{"formula": "Pb₂Ti₃O₈", "sg": "C2/m", "xc": "DFT (r2SCAN)", "hole effective mass m_h* harmonically averaged over directions [m₀]": 0.664}
{"formula": "Ca₂Ag₃AuGe₂S₄Se₄", "sg": "P2", "xc": "PBEsol+D3(BJ)", "hole effective mass m_h* harmonically averaged over directions [m₀]": 0.541}
{"formula": "KTl₂AgH₄", "sg": "Imm2", "xc": "hybrid DFT (HSE06)", "hole effective mass m_h* harmonically averaged over directions [m₀]": 0.460, "50th-percentile optical transition energy [eV]": 4.434}
{"formula": "CsRbAg₆Te₂S₂", "sg": "Cm", "xc": "mBEEF", "hole effective mass m_h* harmonically averaged over directions [m₀]": 0.707}
{"formula": "AcZnAsO", "sg": "P4/nmm", "xc": "DFT (PBEsol)", "remark": "doubtful: the gap is so narrow that the bands may be inverted", "hole effective mass m_h* harmonically averaged over directions [m₀]": 0.288}
{"formula": "LaLuAl₂O₆", "sg": "P4/mmm", "xc": "hybrid DFT (HSE06)", "hole effective mass m_h* harmonically averaged over directions [m₀]": 0.781, "mixing energy relative to LaAlO₃ and LuAlO₃ in the Pm-3m structure [meV atom⁻¹]": 7.077}
{"formula": "Na₃Ba₃AsSb₂", "sg": "P-62m", "xc": "DFT (r2SCAN)", "hole effective mass m_h* harmonically averaged over directions [m₀]": 0.305}
{"formula": "Rb₂ZrCl₄Br₂", "sg": "C2/m", "xc": "DFT (PBEsol)", "remark": "doubtful", "hole effective mass m_h* harmonically averaged over directions [m₀]": 1.757}
{"formula": "MgHgTeSe", "sg": "Pm", "xc": "DFT (r2SCAN)", "hole effective mass m_h* harmonically averaged over directions [m₀]": 0.481, "Hill shear modulus [GPa]": 14.42, "Hill Young's modulus E_H [GPa]": 38.94, "mixing energy relative to MgHgTe₂ and MgHgSe₂ in the Pmn21 structure [meV atom⁻¹]": 14.48, "ν_H": 0.350, "longitudinal wave velocity of the polycrystalline aggregate [km/s]": 3.295}
{"formula": "YNbN₂O", "sg": "Pmc2₁", "xc": "DFT (PBEsol)", "hole effective mass m_h* harmonically averaged over directions [m₀]": 0.897, "Hill shear modulus [GPa]": 67.35, "Hill Young's modulus E_H [GPa]": 179.4, "ν_H": 0.332, "longitudinal wave velocity of the polycrystalline aggregate [km/s]": 6.753, "shear sound speed (polycrystalline) [km/s]": 3.390}
{"formula": "BaPbTiSnO₆", "sg": "Pmmm", "xc": "DFT (r2SCAN)", "hole effective mass m_h* harmonically averaged over directions [m₀]": 0.651, "Hill shear modulus [GPa]": 97.07, "Hill Young's modulus E_H [GPa]": 245.8, "ν_H": 0.266, "longitudinal wave velocity of the polycrystalline aggregate [km/s]": 6.308, "shear sound speed (polycrystalline) [km/s]": 3.563}
{"formula": "AgAlSTe", "sg": "I2₁2₁2₁", "xc": "DFT (r2SCAN)", "hole effective mass m_h* harmonically averaged over directions [m₀]": 0.538}
{"formula": "Al₅P₂AsSb₂", "sg": "Imm2", "xc": "optB86b-vdW", "hole effective mass m_h* harmonically averaged over directions [m₀]": 0.321}
{"formula": "Al₅As₄Bi", "sg": "I-4", "xc": "hybrid DFT (HSE06)", "hole effective mass m_h* harmonically averaged over directions [m₀]": 0.226}
{"formula": "HfZrSSe₃", "sg": "Cm", "xc": "mBEEF", "hole effective mass m_h* harmonically averaged over directions [m₀]": 0.313}
{"formula": "MoReS₄", "sg": "Pm", "case": "atomically thin sheet, 2 layers", "xc": "r2SCAN+D3(BJ)", "hole effective mass m_h* harmonically averaged over directions [m₀]": 0.858}
{"formula": "Li2RaSnSe4", "sg": "I-42m", "xc": "DFT (r2SCAN)", "hole effective mass m_h* harmonically averaged over directions [m₀]": 0.841}
{"formula": "Al2SiS", "sg": "I-42d", "xc": "DFT (PBEsol)", "hole effective mass m_h* harmonically averaged over directions [m₀]": 0.584, "Hill shear modulus [GPa]": 33.01, "Hill Young's modulus E_H [GPa]": 85.44, "C11 [GPa]": 95.68, "C12 [GPa]": 58.44, "C13 [GPa]": 52.71}
{"formula": "Mg₂CdHgSe₄", "sg": "I-4", "xc": "DFT (PBEsol)", "hole effective mass m_h* harmonically averaged over directions [m₀]": 0.294, "Hill shear modulus [GPa]": 14.69, "Hill Young's modulus E_H [GPa]": 40.10, "C11 [GPa]": 59.84, "C12 [GPa]": 43.57, "C13 [GPa]": 44.02}
{"formula": "SnSi₃As₄S₄", "sg": "P1", "xc": "r2SCAN+D3(BJ)", "hole effective mass m_h* harmonically averaged over directions [m₀]": 1.827}
{"formula": "Na2TlNbO4", "sg": "I-42m", "xc": "DFT (r2SCAN)", "hole effective mass m_h* harmonically averaged over directions [m₀]": 1.912}
{"formula": "chalcopyrite CdSiAs2", "sg": "I-42d", "xc": "hybrid DFT (HSE06)", "hole effective mass m_h* harmonically averaged over directions [m₀]": 0.177}
{"formula": "bismuth(III) telluride", "sg": "R3m", "xc": "DFT-LDA", "remark": "doubtful: the gap is so narrow that the bands may be inverted", "hole effective mass m_h* harmonically averaged over directions [m₀]": 0.153, "observed": "Bi2Te3 (R-3m): hole mass 0.21 m_e (300 K)"}
{"formula": "KTlHgSnTe4", "sg": "I222", "xc": "SCAN", "hole effective mass m_h* harmonically averaged over directions [m₀]": 0.780}